Computed values

Crystal & Symmetry & Functional & Result \\
\hline
Zr2TiGeO8 & I-4 & r²SCAN+rVV10 & pressure coefficient of the mean refractive index -0.37 10⁻³ per GPa; maximum M$_{2}$ (longitudinal acoustic mode) 0.83 10⁻¹⁵ s³/kg; highest value of the Brillouin figure n⁷p²/(ρv) 72.0 10⁻⁹ m² s/kg \\
MgP$_{2}$ & Pna2$_{1}$, orthorhombic & r²SCAN+rVV10 & pressure coefficient of the mean refractive index 6.28 10⁻³ per GPa; maximum stress-optic coefficient 27.72 per TPa; maximum M$_{2}$ (longitudinal acoustic mode) 6.62 10⁻¹⁵ s³/kg; highest value of the Brillouin figure n⁷p²/(ρv) 659 10⁻⁹ m² s/kg \\
WZ aluminum arsenide & - & r²SCAN+rVV10 & pressure coefficient of the mean refractive index -6.82 10⁻³ per GPa; maximum stress-optic coefficient 12.77 per TPa; maximum M$_{2}$ (longitudinal acoustic mode) 7.00 10⁻¹⁵ s³/kg; highest value of the Brillouin figure n⁷p²/(ρv) 37.3 10⁻⁹ m² s/kg \\
Nd2Hf2O7 & Fd-3m & r2SCAN meta-GGA & pressure coefficient of the mean refractive index 0.65 10⁻³ per GPa; maximum stress-optic coefficient 5.17 per TPa; maximum M$_{2}$ (longitudinal acoustic mode) 0.63 10⁻¹⁵ s³/kg; highest value of the Brillouin figure n⁷p²/(ρv) 33.1 10⁻⁹ m² s/kg \\